Task: estimate the r2SCAN+rVV10 result for Ca-alloyed SrTiO$_{3}$ perovskite with 4 Ca on the Sr sublattice per 8 formula units (one quasi-random cell, (001) film at 0% biaxial strain, space group Pm) (remark: not checked against measurements; for one orientation of the dopants).
Answer: fraction of O character at the top of the valence band 0.98 and proportion of the conduction band edge derived from titanium states 0.94

Task: estimate the scalar-relativistic Hartree-Fock result for the Y + W system (two neutral atoms in free space) (lowest electronic state found, spin-unrestricted) (remark: unlike r2SCAN's).
Answer: N↑ − N↓ at 0.35 Å separation 5, N↑ − N↓ at 1.6 Å separation 3, N↑ − N↓ at 1.8 Å separation 3 and N↑ − N↓ at 2.2 Å separation 5

Task: estimate the DD-PBE0 result for one extra H2O molecule (intact or dissociated into two OH groups) in amorphous In-Ga-Zn-O (In:Ga:Zn = 10:1:1) (at a site beside a void where it rests at charge 0 as two hydroxyls, with O bonded to In at 2.26 Å, In at 2.32 Å, In at 2.33 Å, and O bonded to In at 2.15 Å, In at 2.18 Å, Fermi level at the conduction band minimum, against water vapour) (remark: a learned potential made the glass; not checked against measurements, and a related check on crystals missed; without dispersion; one site in one model).
Answer: energy of formation for charge state 0 -1.19 eV

Q: What does CCSD(T)//ωB97X-D3(BJ) give for the gas-phase ion-pair formation e⁻ + PH2(SMe) → PH(SMe)⁺ + H⁻ + e⁻ (remark: not checked against measurements)?
A: The 0 K thermochemical limit for the reaction is 10.02 eV.

Q: What does r2SCAN+rVV10 give for H2S adsorbed on zinc-blende ZnS(110), with one H2S for each top Zn, a third of them split into SH and H (coverage 0.82 per nm², intact)?
A: The net charge of the adsorbed species by Bader partitioning is -0.01 e and the adsorption-induced vacuum level shift is 0.10 eV.

Task: estimate the r2SCAN result for a copper interstitial in α-aluminum trifluoride (R$\bar{3}$c, rhombohedral) (remark: the spin is unsure; a lower state may be missing).
Answer: number of singly occupied orbitals in the +2 charge state 1, number of singly occupied orbitals in the +1 charge state 0.0, number of singly occupied orbitals in the 0 charge state 1, number of singly occupied orbitals in the -1 charge state 0.0, local magnetic moment on the Cu atom in charge state +2, within its PAW sphere 0.81 Bohr magnetons and local magnetic moment on the Cu atom in charge state 0, within its PAW sphere 0.33 Bohr magnetons

Q: What does HSE06 on r2SCAN geometries give for a Ga atom (bonded to 4 O; 3.37 Å from the defect) at an O vacancy (charge 0; the missing O was bonded to 2 In and 2 Ga; nearest metals Ga at 1.5 Å, In at 1.9 Å, In at 2.3 Å, Ga at 2.5 Å and Ga at 3.4 Å) in amorphous In-Ga mixed oxide with a molar In-to-Ga ratio of 1:2 (remark: such values missed their lab check; a learned potential made the glass)?
A: The NQCC C_Q for Ga-71 is -16.3 MHz.

Q: What does B2GP-PLYP-D3(BJ)//ωB97X-D3(BJ) give for the reaction CoH(CO)(g) + e⁻ → Co(CO)⁺(g) + H⁻(g) + e⁻ (remark: not checked against measurements)?
A: The 0 K thermochemical limit for the reaction is 9.34 eV.